Calculated properties

We ran HSE06 hybrid DFT on Mo-substitutional Ge in freestanding ML 2H-MoSe2 (remark: such sites, shapes and spins missed their lab check) and found that its shortest Ge–Se bond length, charge state +1 is 2.56 Å, its net atomic charge of Ge from Bader analysis, charge state +1 is 1.03 e, its shortest Ge–Se bond length, charge state 0 is 2.43 Å, its net atomic charge of Ge from Bader analysis, charge state 0 is 0.97 e, its total spin moment, charge state -1 is 1 μ_B and its shortest Ge–Se bond length, charge state -1 is 2.52 Å.